Simulation summary

According to PET-OMat-S (machine-learned potential), RuNiGeSi [P21] has an energy of formation of -0.4 eV/atom.
According to PET-OMat-S+D3(BJ) (machine-learned potential), Sr4SeS3 [Pm-3m, #221] has an energy of formation of -2.3 eV/atom.
At the MACE-MPA-0 (machine-learned potential) level, InGaMgO4 [R3m] shows an energy of formation of -2.2 eV/atom.
According to PBE, CoMnAs2 [Pmn21, #31] has an energy of formation of -0.2 eV/atom.
At the PET-MAD-S 1.6+D3(BJ) (machine-learned potential) level, orthorhombic InS [Pnnm] shows an energy of formation of -0.8 eV/atom. In the lab, InS (Pnnm) shows a formation enthalpy of -33.6 kcal/mol (298 K, combustion calorimetry).
At the PET-MAD-S 1.6 (machine-learned potential) level, TiSnS4 [Imma, #74] shows an energy of formation of -1.0 eV/atom.
According to PBEsol, FeCoNiPt [Imm2, #44] has an energy of formation of -0.1 eV/atom.
At the PBEsol level, HfTiSi4 [Amm2, #38] shows an energy of formation of -0.7 eV/atom.
According to PBEsol, B1 indium(III) phosphide has an energy of formation of 0.0 eV/atom. As measured, InP (F-43m) has a formation enthalpy of -88.7 kJ/mol (298 K).
At the PET-OMat-S (machine-learned potential) level, GeCSi10 [Cm] shows an energy of formation of 0.2 eV/atom.
According to PBE, Ag4GeCS6 [Cm, #8] has an energy of formation of 0.0 eV/atom.
According to LAK, an ultrathin sheet of In3Ga3S3TeSe2 (remark: doubtful: it includes the strain energy of another functional's geometry) has an energy of formation of -0.7 eV/atom.
At the PET-OMat-S (machine-learned potential) level, Pd4Se7S [R3, #146] shows an energy of formation of -0.3 eV/atom.
At the PBEsol level, Hf4ZrSc3Si4Ge4 [Cm, #8] shows an energy of formation of -0.9 eV/atom.
At the PBEsol level, HfZrGe2O8 [P422, #89] shows an energy of formation of -2.6 eV/atom.
According to LAK, Hf2Zr3TaN6 [P3m1, #156] (remark: doubtful: it includes the strain energy of another functional's geometry) has an energy of formation of -1.7 eV/atom.
According to MACE-MPA-0 (machine-learned potential), Sr2ZrNbO6 [P4/m, #83] has an energy of formation of -3.1 eV/atom.
At the PBE+D3(BJ) level, SnZnSe2 [R3m, #160] shows an energy of formation of -0.4 eV/atom.
At the PET-MAD-S 1.6 (machine-learned potential) level, La4Ag8Mg3In [Pm-3m] shows an energy of formation of -0.3 eV/atom.
According to MACE-MPA-0 (machine-learned potential), InSe [Pnnm] has an energy of formation of -0.5 eV/atom. As measured, InSe (phase not stated) has a formation enthalpy of -28 kcal/mol (298 K).
According to PBE+D3(BJ), vanadium(III) oxybromide [Pmmn, #59] has an energy of formation of -1.7 eV/atom.
At the PBE level, BaSr2Sn3O9 [P-3m1, #164] shows an energy of formation of -2.1 eV/atom.
At the SevenNet-0+D3(BJ) (machine-learned potential) level, high quartz (silicon dioxide) shows an energy of formation of -2.9 eV/atom. In the lab, SiO2 (alpha quartz, P3121) shows a formation enthalpy of -910.7 kJ/mol (single crystal, 298.15 K).
According to MACE-MPA-0 (machine-learned potential), SnGeSi2O8 [C2, #5] has an energy of formation of -2.3 eV/atom.
At the r²SCAN level, wurtzite cadmium selenide [P63mc, #186] (remark: doubtful: it includes the strain energy of another functional's geometry) shows an energy of formation of -0.8 eV/atom. In experiments on CdSe (P63mc), the formation enthalpy is -136.1 kJ/mol (298 K).
According to PET-MAD-S 1.6 (machine-learned potential), an ultrathin sheet of InSbTe3 [R3m, #160] (1L) (remark: doubtful: it includes the strain energy of another functional's geometry) has an energy of formation of -0.3 eV/atom.
At the PBE level, ZrTiSe4 [Cmmm, #65] (remark: doubtful: it includes the strain energy of another functional's geometry) shows an energy of formation of -1.1 eV/atom.
At the PBEsol level, NiIn4 [Ccce, #68] shows an energy of formation of -0.1 eV/atom.
According to LDA, a sheet of Mo2S3Se [P21/m] (1 layer) (remark: doubtful: it includes the strain energy of another functional's geometry) has an energy of formation of -1.0 eV/atom.
According to SevenNet-l3i5 (machine-learned potential), Ni2GeSi [P21/m] has an energy of formation of -0.4 eV/atom.
At the PET-OMAD-S (machine-learned potential) level, PbSi3C3Sn [Pm] shows an energy of formation of 0.3 eV/atom.
At the PBE level, NaLiSn4As4 [P2/m] shows an energy of formation of -0.2 eV/atom.